Relaxed structures from a DFT study of the gas-phase ligand exchange GaH2F + BH3 → GaH3 + BH2F

They can include metastable forms and fragments. Learned potentials proposed many of the starting structures.

The reactants' complex (1 B, 1 F, 1 Ga and 5 H atoms, singlet), relaxed in ωB97X-D3(BJ):
8
pbc="F F F"
Ga -0.823 -0.264 -0.7
F -2.4 -0.066 0.039
H -0.652 -0.749 -2.151
H 0.239 -0.921 0.556
B 0.832 0.227 0.591
H 0.732 0.605 1.72
H 0.172 1.082 -0.12
H 1.9 0.086 0.065
